{"compound": "Sr6AlFeO2", "space_group": "No. 225", "system": "-1.5% uniaxial deformation along [111]", "method": "optB88-vdW+U", "theoretical energy gap [eV]": 0.00}
{"compound": "Si5C3Ge2", "space_group": "No. 44", "method": "DFT-HSE06", "theoretical energy gap [eV]": 0.00}